We ran PBEsol+SOC on CuNi [I4_1/amd] (constrained to the AuCu lattice) and found that its electronic DOS in a window of about ±0.2 eV centered on the Fermi energy is 1.628 states/eV per atom, its largest on-site spin moment is 0.422 Bohr magnetons and its largest magnitude of the atomic orbital moment μ_L is 0.074 Bohr magnetons. We ran optB88-vdW on CuPdLa2Ge2 [P-6m2] (ε = +2.4% along [1-100], all other strain components zero) and found that its electronic DOS in a window of about ±0.2 eV centered on the Fermi energy is 0.628 states/eV per atom. When Ga2GeTe4 [C2/m] is calculated with DFT (LDA), the V/N is 26.8 Å^3/atom. When Sn2InPtBa [Imm2] is calculated with PET-MAD-S 1.6 (machine-learned potential), the E_form is -0.77 eV atom⁻¹. We ran LAK on BaAuInGe2 [I-4m2] and found that its E_form is -0.40 eV atom⁻¹. When Rh3PtGa2 [P2/m] is calculated with PBEsol+DMFT, the largest long-lived d-shell local moment in the paramagnetic state is 0.094 Bohr magnetons, the maximum equal-time d-shell moment is 1.226 Bohr magnetons and the ratio of the quasiparticle effective mass to the band mass is 1.126. We ran HISS+SOC on Ir6WZr [P-6m2] and found that its calculated bandgap energy is 0.00 eV. We ran DFT-r2SCAN on Hg4SSeTe2 [P3m1] (constrained to the Cd4SSeTe2 lattice) and found that its calculated bandgap energy is 0.00 eV. When ZrBaN2 [R-3m] is calculated with DFT-HSE06 (remark: doubtful: it includes the strain energy of another functional's geometry), the energy relative to the P4/nmm phase is 196.8 meV per atom. We ran DFT-PBEsol on CaF2-type cobalt disilicide (biaxially strained by +3% in the (110) plane) and found that its electron-phonon interaction constant lambda is 0.501 and its conduction-electron mean free path at 300 K is 8.163 nm. We ran DFT (LDA) on Zn3HgS3Se [R3m] and found that its reciprocal of the direction-averaged inverse hole effective mass is 0.298 m_e. When B (phase not stated) is measured, the band gap is 1.56 eV. When alpha-boron is calculated with DFT-HSE06, the calculated bandgap energy is 2.12 eV. We ran DFT-PBEsol on Al4P3Sb [I-42m] and found that its E_form is -0.43 eV atom⁻¹. When AlRhMo2 [Pmmm] is calculated with GAM, the electronic DOS in a window of about ±0.2 eV centered on the Fermi energy is 0.648 states/eV per atom and the average electron speed at the Fermi level is 3.698 10⁵ m/s. We ran DFT (LDA) on Cu2AgIr [P4/mmm] and found that its softest optical mode frequency at q = 0 (negative if unstable) is 103.3 cm-1. We ran DFT-r2SCAN on PtRh2MgB [P4/mmm] and found that its ρ_ph(300 K) in the ab plane is 25.90 μΩ cm, its phonon-induced electrical resistivity in the c direction at 300 K is 35.28 μΩ cm, its electron-phonon interaction constant lambda is 0.459 and its conduction-electron mean free path at 300 K is 5.230 nm.